At the DFT (r2SCAN) level, Mg substituting for W (12-fold site) in W [Pm-3n] (1 in 32) shows a cell length a of 5.052 angstrom, an average of the 12 shortest interatomic distances from the doping site of 2.833 angstrom and a volume change per atom of -0.112 %. According to DFT (r2SCAN), Se substituting for S in CsCu3S2 [P-3m1] (1 in 12) has a cell length a of 5.313 angstrom, an average of the 3 shortest interatomic distances from the doping site of 2.284 angstrom and a volume change per atom of 0.673 %. According to DFT (r2SCAN), tetragonal ordered W0.5Mo0.5Pt [P4/mmm] has a cell length a of 3.837 angstrom and a c of 4.133 angstrom. At the DFT (r2SCAN) level, bismuth substituting for gold (BiAu) in α-TiAu (12.5% Bi-doped) shows a cell length a of 3.372 angstrom, a c of 6.127 angstrom, an average of the 14 shortest interatomic distances from the doping site of 3.081 angstrom and a volume change per atom of 3.501 %.